When KAg<sub>3</sub>F<sub>6</sub> in Cmmm is calculated with DFT (r2SCAN), the lattice parameter along the a axis is 7.868 Å, the lattice constant b is 11.62 Å, the density is 4.831 g/cm^3 and the ⟨d<sub>NN</sub>⟩ is 2.172 Å.
We ran DFT-PBEsol on LiBGeO<sub>4</sub> in I-4 and found that its lattice parameter along the a axis is 4.513 Å, its c is 6.900 Å, its density is 3.649 g/cm^3, its ⟨d<sub>NN</sub>⟩ is 1.591 Å, its shortest center-to-vertex distance in the Li coordination polyhedron is 1.987 Å and its distance from lithium to the furthest atom in its first coordination sphere is 1.987 Å. Experiment gives it a = 4.501, c = 6.898 Å.
We ran DFT (r2SCAN) on BaAg<sub>2</sub>InSe<sub>4</sub> in I-42m and found that its lattice parameter along the a axis is 7.274 Å, its c is 8.289 Å, its density is 5.934 g/cm^3 and its ⟨d<sub>NN</sub>⟩ is 2.718 Å.
We ran DFT (r2SCAN) on Co<sub>2</sub>Ga<sub>3</sub> in P-3m1 and found that its lattice parameter along the a axis is 3.988 Å, its c is 4.843 Å, its density is 8.139 g/cm^3 and its ⟨d<sub>NN</sub>⟩ is 2.407 Å.